## PdV2 (space group P4/nmm, No. 129), neutral interstitial N (N_{i}), 24-atom simulation cell
HSE06 results
DOS within ~0.4 eV of E_F: 0.500 states/eV per atom

## MnRu2Sb (space group Fm-3m), Sc substituting for Mn, 1 in 8
PET-OMat-S (machine-learned potential) results
substitution energy: -1.83 eV

## GdCd2 (space group P6/mmm), (11-20) surface, 9.8 Å film
r2SCAN results
surface energy: 1.08 J/m2

## In6TeS2Se3 (space group Cm, No. 8), 2D sheet, 1L nanosheet
rVV10 results
electron band mass: 0.19 m_0

## PtMo4Ta5 (space group P4/mmm, No. 123), (101) slab, film 9.5 angstroms in thickness
optB88-vdW results
DOS within ~0.2 eV of E_F: 0.872 states/eV per atom

## InBa5Si2 (space group I4/mcm, No. 140)
HSEsol results
DOS within ~0.4 eV of E_F: 0.699 states/eV per atom

## K2CdSnS4 (space group I-4)
r2SCAN results
volume: 28.8 Å3/atom

## In6Co4Ca (space group I-42m, No. 121)
HSE06 results
remark: doubtful: it includes the strain energy of another functional's geometry
ΔH_f: -0.14 eV per atom

## Al7As5Sb2 (space group I-4m2, No. 119), neutral Sb-site vacancy (VSb), vs. pure elements, 28 atoms/cell
r2SCAN results
defect formation enthalpy ΔH_f: 3.71 eV

## Al3Sc5 (space group P4/mmm, No. 123), (110) slab, film 8.8 angstroms in thickness
PBEsol results
workfunction: 3.46 eV

## Zn7Ta6 (space group R-3m, No. 166)
N12 results
DOS within ~0.4 eV of E_F: 0.588 states/eV per atom

## Cu2NiCo (space group P-6m2, No. 187)
PBEsol results
net magnetic moment μ: 0.43 μ_B/atom